DFT results

We ran r2SCAN+rVV10 with HSE06 band edges on Nb$_{3}$Sn(100) [Pm$\bar{3}$n]/BaSe(100) [Fm$\bar{3}$m] (remark: this method failed a lab check: a barrier's change between two metals on one substrate) and found that its Schottky barrier to the conduction band is 0.38 eV and its Schottky barrier to the valence band is 2.29 eV.
When the GaN(000$\bar{1}$)/Ta$_{5}$Si$_{3}$ interface is calculated with r2SCAN with HSE06 band edges (remark: this method failed its lab check), the Schottky barrier to the conduction band is 0.63 eV and the Schottky barrier to the valence band is 2.52 eV.
When Pd on ZnO is measured, the Schottky barrier for electrons is 0.68 eV ((000-1) face, remote oxygen plasma, vacuum unbroken, C-V). We ran r2SCAN+rVV10 with HSE06 band edges on Pd(111)/ZnO(10$\bar{1}$0) (wurtzite structure) and found that its Schottky barrier to the conduction band is 0.65 eV.
When antimonene monolayer in contact with Al(111) is calculated with r2SCAN+rVV10 with HSE06 band edges (remark: this method failed a lab check: a barrier's change between two contacts, against spectra), the Schottky barrier to the conduction band is 0.642 eV and the Schottky barrier to the valence band is 0.827 eV.
We ran r2SCAN with HSE06 band edges on the 4H-SiC(000$\bar{1}$)/CuAl interface (remark: this method failed its lab check) and found that its Schottky barrier to the conduction band is 2.46 eV and its Schottky barrier to the valence band is 0.68 eV.
In the lab, the interface of SiO2 with SiC (4H) shows a conduction band offset of 2.7 eV (SiO2's edge is the higher). When the amorphous SiO$_{2}$/4H-SiC heterojunction is calculated with r2SCAN with hybrid band edges (remark: a learned potential made the glass; this method failed a lab check: barrier for electrons), the conduction band offset (SiO$_{2}$ minus 4H-SiC) is 3.17 eV.
When Ni$_{3}$Sn$_{4}$(001) [C2/m]/CdZnTe$_{2}$(001) [P$\bar{4}$m2] [zincblende (100)] is calculated with r2SCAN+rVV10 with HSE06 band edges (remark: this method failed a lab check: a barrier's change between two metals on one substrate), the Schottky barrier to the conduction band is 0.83 eV and the Schottky barrier to the valence band is 0.70 eV.
When the amorphous Ti$_{0.8}$Y$_{0.2}$O$_{1.63}$N$_{0.18}$/4H-SiC heterojunction is calculated with r2SCAN with hybrid band edges (remark: a learned potential made the glass; this method failed a lab check: barrier for electrons), the conduction band offset (Ti$_{0.8}$Y$_{0.2}$O$_{1.63}$N$_{0.18}$ minus 4H-SiC) is -0.519 eV.
We ran r2SCAN with hybrid band edges on the amorphous NbO$_{1.82}$N$_{0.45}$/GaN heterojunction (remark: a learned potential made the glass; this method failed a lab check: barrier for electrons) and found that its conduction band offset (NbO1.82N0.45 minus GaN) is 0.322 eV.
When CuAu(101)/Ta$_{2}$O$_{5}$(100) (B-type pentoxide structure) is calculated with r2SCAN+rVV10 with HSE06 band edges, the Schottky barrier to the conduction band is 0.61 eV.
We ran r2SCAN with HSE06 band edges on the Si(111)/NiSi$_{2}$ interface, with interfacial Se (remark: this method failed its lab check) and found that its Schottky barrier to the conduction band is 0.28 eV and its Schottky barrier to the valence band is 0.83 eV.
We ran r2SCAN with HSE06 band edges on the c-BN(110)/Gd$_{3}$Si$_{5}$ interface (remark: this method failed its lab check; 4f levels left out) and found that its Schottky barrier to the conduction band is 2.65 eV and its Schottky barrier to the valence band is 3.13 eV.
We ran r2SCAN with HSE06 band edges on the Ge(110)/TiPt$_{3}$ interface (remark: this method failed its lab check) and found that its Schottky barrier to the conduction band is 0.49 eV and its Schottky barrier to the valence band is 0.16 eV.
We ran r2SCAN with HSE06 band edges on the Si(110)/Ni$_{3}$Si interface, with interfacial Mo (remark: this method failed its lab check) and found that its Schottky barrier to the conduction band is 0.45 eV and its Schottky barrier to the valence band is 0.67 eV.
When WS$_{2}$ monolayer in contact with Au(110) is calculated with r2SCAN+rVV10 with HSE06 band edges (remark: this method failed a lab check: a barrier's change between two contacts, against spectra), the Schottky barrier to the conduction band is 0.621 eV and the Schottky barrier to the valence band is 1.445 eV.
When the amorphous Lu$_{2}$O$_{3}$/InGaSb$_{2}$ heterojunction is calculated with r2SCAN with hybrid band edges (remark: a learned potential made the glass; this method failed its lab check), the conduction band offset (Lu$_{2}$O$_{3}$ minus InGaSb$_{2}$) is 2.675 eV and the valence band offset (barrier for holes from InGaSb$_{2}$ into Lu$_{2}$O$_{3}$) is 2.699 eV.
When the BP(110)/TaIr interface is calculated with r2SCAN with HSE06 band edges (remark: this method failed its lab check), the Schottky barrier to the conduction band is 1.21 eV and the Schottky barrier to the valence band is 0.73 eV.
We ran r2SCAN with HSE06 band edges on the InAlAs$_{2}$(110)/NiSb$_{2}$ interface (remark: this method failed its lab check) and found that its Schottky barrier to the conduction band is 0.59 eV and its Schottky barrier to the valence band is 0.77 eV.
When amorphous Al0.7Y0.3O1.5 on SiGe is calculated with r2SCAN with hybrid band edges (remark: a learned potential made the glass; this method failed its lab check), the conduction band offset (Al$_{0.7}$Y$_{0.3}$O$_{1.5}$ minus SiGe) is 2.114 eV and the valence band offset (barrier for holes from SiGe into Al$_{0.7}$Y$_{0.3}$O$_{1.5}$) is 3.586 eV.
We ran hybrid DFT (HSE06) on untwinned (type-A) NiSi$_{2}$(111)/Si(111) heterointerface with Ge atoms occupying Si sites (sheet concentration of 1.95×10¹⁴ atoms/cm²) (remark: an idealized interface; the same calculation in r2SCAN failed its lab check) and found that its Schottky barrier height for electrons is 0.70 eV and its hole barrier height is 0.45 eV.
When GeSe monolayer in contact with Ir(111) is calculated with r2SCAN+rVV10 with HSE06 band edges (remark: this method failed a lab check: a barrier's change between two contacts, against spectra), the Schottky barrier to the conduction band is 0.933 eV and the Schottky barrier to the valence band is 0.938 eV.
We ran r2SCAN with HSE06 band edges on the InP(110)/Ta interface (remark: this method failed a lab check: a barrier's change between two contacts on one III–V crystal; this method failed a lab check: a barrier's change between two nitrides or other such compounds on Si or Ge) and found that its Schottky barrier to the conduction band is 0.51 eV and its Schottky barrier to the valence band is 0.83 eV.
When the c-BN(110)/Ti$_{5}$Si$_{3}$ interface is calculated with r2SCAN with HSE06 band edges (remark: this method failed its lab check), the Schottky barrier to the conduction band is 3.12 eV and the Schottky barrier to the valence band is 2.66 eV.
We ran r2SCAN with HSE06 band edges on the CdZnTe$_{2}$(001)/Au interface (remark: this method failed a lab check: a barrier's change between two contacts on one III–V crystal; this method failed a lab check: a barrier's change between two nitrides or other such compounds on Si or Ge) and found that its Schottky barrier to the conduction band is 0.68 eV and its Schottky barrier to the valence band is 0.80 eV.